Sn2SiGeO8 in Cmmm / RPBE (remark: doubtful: it includes the strain energy of another functional's geometry) / mixing energy relative to SnGeO4 and SnSiO4 in the Cmmm structure 0.529 meV atom⁻¹
Sn4Si3GeO16 in Immm / RPBE (remark: doubtful: it includes the strain energy of another functional's geometry) / mixing energy relative to SnGeO4 and SnSiO4 in the Cmmm structure 3.049 meV atom⁻¹